[PBEsol] ZnTa2N4 (Fd-3m): calculated band gap Eg = 0.20 eV
[HSE06] Ti3VCN3 (No. 160), O_N (site 2 of 3), on 1 of 12 sublattice sites: average DOS within approximately ±0.4 eV of the Fermi level = 0.295 states/eV per atom
[HSE12] thortveitite-type Mn2As2O7 (remark: not the ground state): calculated band gap Eg = 3.51 eV
[HISS] Mg2CdZnTe4 (No. 160), (11-20) face, d_slab = 6.7 Å: calculated smallest direct gap = 3.123 eV
[HSE06+D3(BJ)] GeC (No. 10), 2D sheet, 2-layer: calculated band gap Eg = 0.46 eV
[LDA] Mg9InSn2 (No. 123): average DOS within approximately ±0.4 eV of the Fermi level = 0.391 states/eV per atom
[r²SCAN] PtPd2Ni4 (No. 160), Cu_Ni (next to 6 Ni, 3 Pd and 3 Pt), 25% Cu-doped: average DOS within approximately ±0.4 eV of the Fermi level = 0.810 states/eV per atom, spin polarization near the Fermi level = -57.27 %, total spin moment per cell = 3.053 μ_B, largest on-site spin moment = 0.998 μ_B
[r²SCAN] Cs2KIrBr6 (Fm-3m), As substituting for Ir, 1 in 4: a = 11.29 Å, mean dopant–neighbour distance over the 6 closest atoms = 2.641 Å, relative variation of the volume per atom = 1.962 %
[TPSS] PdS (No. 164), +2% biaxial strain in the (0001) plane: average DOS within approximately ±0.4 eV of the Fermi level = 0.570 states/eV per atom
[PBEsol] Cr2Pt6B (No. 225), (111) face, d_slab = 13.8 Å: workfunction = 5.55 eV
[HSE06] LaFe2PN (No. 63): calculated band gap Eg = 0.00 eV
[r²SCAN] Mg3RhPt2 (No. 164), Ca_Mg (next to 4 Pt and 4 Rh), on 1 of 24 sublattice sites: a = 4.424 Å, lattice parameter c = 10.82 Å, mean dopant–neighbour distance over the 8 closest atoms = 2.792 Å, relative variation of the volume per atom = 1.369 %
[r²SCAN] Sr5Ga2Al3Sn (P-6m2), Si substituting for Ga, 1 in 6: a = 5.752 Å, lattice parameter c = 10.71 Å, mean dopant–neighbour distance over the 3 closest atoms = 2.626 Å, relative variation of the volume per atom = -0.543 %
[HSE06] In4GaNAs4 (No. 82), (100) face, d_slab = 4.5 Å: calculated band gap Eg = 0.72 eV
[LDA] CrMoCN (No. 156), (11-20) face, d_slab = 7.0 Å (remark: doubtful: it includes the strain energy of another functional's geometry): surface energy γ = 3.07 J/m²
[HSE06] CsK2OsO4 (No. 119), (100) face, d_slab = 12.8 Å: CBM depth below vacuum = 2.84 eV